{"compound": "Y2Ir7", "space_group": "R-3m", "method": "r²SCAN", "real part of the relative permittivity at 633 nm": -9.9, "imaginary part of the dielectric function at 633 nm": 32}